First-principles data

1. MgHf2Ir4Cd (I41/amd): DFT-PBEsol mass per unit volume 16.30 g/cc, decomposition energy ΔEd (compound minus competing phases) 61 meV atom⁻¹, Fermi-level density of states 0.11 per eV per atom
2. Sc2S3 (C2/m): DFT-HSE06 mass per unit volume 2.87 g/cc, decomposition energy ΔEd (compound minus competing phases) 42 meV atom⁻¹ [expt.: Sc2S3 (orthorhombic, Fddd): density 2.91 g/cm³ (298 K)]
3. CsInTe2 (I-42d): r²SCAN+rVV10 mass per unit volume 4.92 g/cc, decomposition energy ΔEd (compound minus competing phases) 56 meV atom⁻¹, atomisation energy per atom 2.97 eV per atom
4. LiZnTiVN4 (I-4): DFT-r2SCAN mass per unit volume 4.10 g/cc, decomposition energy ΔEd (compound minus competing phases) 57 meV atom⁻¹, atomisation energy per atom 4.97 eV per atom
5. Pb12Bi2Se15 (Cmcm): r²SCAN+rVV10 mass per unit volume 8.09 g/cc, decomposition energy ΔEd (compound minus competing phases) 10 meV atom⁻¹, atomisation energy per atom 3.48 eV per atom
6. Cs3NiO3 (P21/c): r²SCAN+U mass per unit volume 5.12 g/cc, decomposition energy ΔEd (compound minus competing phases) -11 meV atom⁻¹
7. Li2In2BiSb (P4/nmm): r²SCAN+rVV10 mass per unit volume 5.73 g/cc, atomisation energy per atom 2.56 eV per atom, Fermi-level density of states 0.328 per eV per atom
8. La3MnON4 (I4/mcm): r²SCAN+U mass per unit volume 6.87 g/cc, decomposition energy ΔEd (compound minus competing phases) 8 meV atom⁻¹